First-principles data

PBE gives TiAl4 (space group No. 12) a ΔE_f of -0.19 eV atom⁻¹.